Task: estimate the optB88-vdW//rev-vdW-DF2 result for the reaction 2 Co(s) + SiH(CH3)3(g) → Co2Si(s) + 1/2 C(s) + 5/2 CH4(g) (remark: not checked against measurements).
Answer: electronic reaction energy -1.50 eV, reaction free energy with each gas at 1 bar (200 °C) -2.20 eV, reaction free energy with each gas at 1 bar (300 °C) -2.35 eV and reaction free energy with each gas at 1 bar (400 °C) -2.49 eV

Q: What does RPBE give for Ag substituting for Al at the Σ3 (112)[1-10] symmetric tilt grain boundary in RhAl with the CsCl structure (one solute atom per 0.87 nm²) (remark: not checked against measurements)?
A: The segregation energy from a substitutional site in bulk RhAl (negative if bound) (most stable site) is -0.38 eV.

Task: estimate the ωB97X-D3(BJ) result for the reactant complex of the gas-phase protolysis Nb((CH3)3CN)(N(CH3)2)3 + CH3OH → Nb((CH3)3CN)(N(CH3)2)2(CH3O) + HN(CH3)2 (singlet).
Answer: Nb-N distance (bond that the reaction breaks) 2.02 Å, Nb-N Mayer bond order (bond that the reaction breaks) 0.74, H-O distance (bond that the reaction breaks) 0.97 Å, H-O Mayer bond order (bond that the reaction breaks) 0.93, Nb-O distance (bond that the reaction forms) 3.79 Å and Nb-O Mayer bond order (bond that the reaction forms) 0.04

Task: estimate the r2SCAN meta-GGA result for a Zn atom (bonded to 4 O; to 5 O without the defect; 2.49 Å from the defect) at an O vacancy holding two H (charge +2; as one H on metal and a hydroxyl; the missing O was bonded to 3 In and 1 Zn; nearest metals In at 2.2 Å, In at 2.4 Å, Zn at 2.5 Å, In at 3.1 Å and In at 3.2 Å) in amorphous In-Ga-Zn oxide (In:Ga:Zn = 1:3:6) (remark: such values missed their lab check; a learned potential made the glass).
Answer: quadrupole coupling C_Q of ⁶⁷Zn 21.5 MHz and field-gradient asymmetry η 0.76